Computed values

Compound & Symmetry & experiment & Theory & Result \\
\hline
zinc-blende GaN & F-43m & band gap = 3.3 eV (zincblende, extrapolated to 0 K) & HSE06@PBE & calculated minimum direct band gap 3.015 eV \\
In$_5$GaN$_6$ & P31m & - & DFT-PBEsol & V/N 14.7 Å^3/atom \\